Computed values

r²SCAN+rVV10//rev-vdW-DF2 run on surface reaction Al(Me-amd)(CH₃)₂* ⟶ Al(CH₃)₂* + Me-amd* on an Al-terminated Ni₂Al₃(10-11) slab, Me-amd: N,N'-dimethylacetamidinate (remark: this method puts whole depositions too far uphill) finished: ΔEr (each adsorbed species calculated separately) = -0.14 eV
rev-vdW-DF2 run on O atom transfer from adsorbed CH₃O to the Si-terminated Mo₅Si₃(110) surface, leaving CH₃* (remark: not checked against measurements) finished: ΔEr (each adsorbed species calculated separately) = -0.98 eV
r²SCAN+rVV10 run on amorphous Hf2Si2O5N2, reaction Si-O + HBr → Si-Br + H-O of one molecule with one Si-O bond, at one 1.61 Å bond picked for a low transition state, with the attacked Si bonded to 3 O and 1 N, and the leaving O to 2 Si at an angle of 176° to the bond (remark: this method missed its lab check on reaction energies; a learned potential made the glass; other bonds change too; the search is unsure in glasses with a metal; the attacked bond doesn't fully break) finished: product-state energy with the free molecule plus empty glass as the zero of energy (negative = more stable) = 0.98 eV
rev-vdW-DF2 run on decomposition of adsorbed CHCHCCHCHC to adsorbed CHCHCCH and adsorbed CHC on the Rh(100) surface (remark: not checked against measurements) finished: ΔEr (each adsorbed species calculated separately) = -0.14 eV
rev-vdW-DF2 run on N(CH₃)₂ elimination from surface-bound Ti(N(CH₃)₂)3, giving adsorbed Ti(N(CH₃)₂)2 and adsorbed N(CH₃)₂, on Si/Ti-terminated Ti₅Si₃(0001) (remark: this method puts whole depositions too far uphill; the program warned about an electronic state) finished: ΔEr (each adsorbed species calculated separately) = -0.43 eV
r²SCAN+rVV10//rev-vdW-DF2 run on surface reaction IrF₆* + B* ⟶ IrF₅* + BF* on the Ir(100) slab (remark: this method puts whole depositions too far uphill) finished: ΔEr (each adsorbed species calculated separately) = -2.72 eV
r²SCAN+rVV10 run on Ge(001)-(2×1) with no spectator adsorbates around the reaction site, reaction SiH2Cl* → SiH2* + Cl* (decomposition of an adsorbed fragment; the group's Cl moves to a surface Ge atom that is three or more bonds from its site, and its Si atom bonds to a surface Ge atom that is two bonds from its site) at the two atoms of one dimer (Ge-SiH2Cl and Sn-Cl), 2.56 nm² surface cell (remark: not checked against measurements; the reference surface relaxed to a lower form) finished: energy of reaction to the product, lowest-energy site found = 0.09 eV
optB88-vdW//rev-vdW-DF2 run on reaction Cu(dmap)* → Cu(CH3N(CH3)CH2C(CH3)O)* + H* on Al/Cu-terminated η2-CuAl(001) (axes b < c < a), dmap: 1-dimethylamino-2-propoxide (remark: this method puts whole depositions too far uphill) finished: ΔEr (each adsorbed species calculated separately) = 0.33 eV
r²SCAN+rVV10 run on non-crystalline Zr₂Al₂O₇, reaction Zr-O + HCl → Zr-Cl + H-O of one molecule with one Zr-O bond, reaction at one typical 2.17 Å bond, where the attacked Zr has 8 O ligands and the departing O binds 1 Al and 2 Zr at 97° and 112° to that bond (remark: this method missed its lab check on reaction energies; a learned potential made the glass; other bonds change too; the search is unsure in glasses with a metal; the molecule splits at another bond first; the attacked bond doesn't fully break) finished: product-state energy with the free molecule plus empty glass as the zero of energy (negative = more stable) = 2.18 eV
RPBE//r²SCAN+rVV10 run on Cl-terminated Si₀.₅Ge₀.₅(100)-(2×1) with one Cl per dimer atom, etch step (*Ge)GeCl3 + Cl2(g) → *GeCl + GeCl4(g) (Cl2 breaking the last Ge-Ge back bond; once the site has reacted with 2 Cl2), before its 2.57 Å bond breaks, the reacting Ge has bonded neighbors Cl at 2.17, 2.17, 2.19 Å and Ge at 2.57 Å, simulation cell area 1.22 nm² (remark: not checked against measurements; includes the strain of a crowded layer; may include the relief of strain in an etched pit; one random arrangement of the alloy) finished: E(separated products) − E(separated reactants) = -3.94 eV
rev-vdW-DF2//r²SCAN+rVV10 run on monoclinic ZrO₂(-111) hydroxylated to 4.5 bridging OH/nm², reaction O-Zr(NMe2)3* + O → O-Zr(NMe2)2(NMeCH2)* + OH (hydrogen abstraction by a radical; following O-H* + Zr(NMe2)4 → O-Zr(NMe2)3* + HNMe2; the grafted Zr is bonded to two O of the surface), 1.33 nm² supercell (remark: not checked against measurements) finished: E(separated products) − E(separated reactants) = -0.90 eV
r²SCAN+rVV10//rev-vdW-DF2 run on surface Br-transfer reaction Al(N(CH₃)₂)3* + ZrBr₄* → Al(N(CH₃)₂)3Br* + ZrBr₃* on ZrAl₃(110) (D023 structure, Al-terminated) (remark: this method puts whole depositions too far uphill) finished: ΔEr (each adsorbed species calculated separately) = 0.93 eV
rev-vdW-DF2 run on reaction MoH2Cp2* + H* → MoHCp2* + H2* on Mo/N-terminated β-Mo2N(001) (remark: this method puts whole depositions too far uphill; an adsorbate's ring lies on the surface, and has nearly left its metal) finished: ΔEr (each adsorbed species calculated separately) = 0.61 eV
RPBE//rev-vdW-DF2 run on AlH(CH₃)₂* → Al(CH₃)₂* + H* on Cl-precovered Al/Rh-terminated RhAl(110) (5.9 Cl/nm²), surface cell area 1.01 nm² (remark: this method puts whole depositions too far uphill; a bond is so stretched that an adsorbate may be little more than its pieces; the layer rearranges into a higher form than its reference, and a lower one may exist; it may split as it lands) finished: ΔEr (each adsorbed species calculated separately) = -0.12 eV
RPBE//r²SCAN+rVV10 run on bare TiN(100) facet, reaction CCTBA → CO* + C11H10Co2O5* (dissociative adsorption), 1.16 nm² surface cell (remark: not checked against measurements) finished: E(product) − E(separated reactants) = 0.42 eV, reaction energy ΔE, separated reactants → product, at the most favorable site found = 0.16 eV
rev-vdW-DF2 on r²SCAN+rVV10 geometries run on non-crystalline InGaZnO₄, reaction In-O + NH3 → In-NH2 + H-O of one molecule with one In-O bond, one site picked for a low TS, d(In–O) = 2.09 Å, CN(attacked In) = 5 O, CN(leaving O) = 1 Zn + 2 In, angles to the bond at O = 93°, 132° (remark: the same calculation in r2SCAN+rVV10 missed its lab check on reaction energies; a learned potential made the glass; other bonds change too; the search is unsure in glasses with a metal; includes a lasting rearrangement of the glass) finished: product-state energy with the free molecule plus empty glass as the zero of energy (negative = more stable) = 0.70 eV